DFT results

compound	case	method	remark	result
wet-etch step in which aqueous F⁻ breaks the Zr-N bond of Zr(OH)₃-NH₂ (a surface cluster model of surface-oxidized zirconium nitride)	3 extra explicit H2O, [etchant] = 1 M, incoming ligand coordinates to the metal first	ωB97M-V/SMD//B3LYP-D4	this method missed its lab check; includes the metal's uptake of water; the metal may hold too few waters	electronic energy of the first transition state (Zr-F bond formation) relative to the separated reactants -131.4 kJ/mol
GeH(GeH₃)₂-GeH₃/H2O etch reaction (germanium cluster model, Ge-Ge bond breaking, NH₃-assisted, aqueous)	direct reaction in 1 M etchant without forming an adduct, 3 extra explicit solvent waters	ωB97M-V/SMD//B3LYP-D4	this method missed its lab check; no saddle was found, so a constrained structure stands in for it	electronic energy of the first transition state relative to the separated reactants (Ge-O forms and Ge-Ge breaks) 75.6 kJ/mol
Ge–Ge bond scission in Ge(GeH₃)₃-GeH₃ (Ge cluster model) by aqueous OH⁻ in the presence of N(CH₃)₄⁺	reactants plus 3 explicit H2O, preformed etchant complex conc. 1 M, direct non-adduct route	ωB97M-V/SMD//B3LYP-D4	this method missed its lab check; no saddle was found, so a constrained structure stands in for it	electronic energy of the first transition state relative to the separated reactants (Ge-O forms and Ge-Ge breaks) 30.5 kJ/mol
AcOH-assisted H₂O cleavage of the Si-N bond of Si(NH₂)₃-N(SiH₃)₂ in water (Si₃N₄ cluster model)	with 3 extra explicit water molecules and 1 M etchant, via an associative route	ωB97M-V/SMD//B3LYP-D4	this method missed its lab check; no saddle was found, so a constrained structure stands in for it	electronic energy of the first transition state (Si-O bond formation) relative to the separated reactants -48.0 kJ/mol
the aqueous cleavage of the Si-Sn bond of SiH2(OH)-SnH3 (a cluster model of SiGeSn) by HF2⁻	3 further explicit waters, etchant at 1 mol/L, associative path	ωB97M-V/SMD//B3LYP-D4	this method missed its lab check; no saddle was found, so a constrained structure stands in for it	electronic energy of the first transition state (Si-F bond formation) relative to the separated reactants -17.1 kJ/mol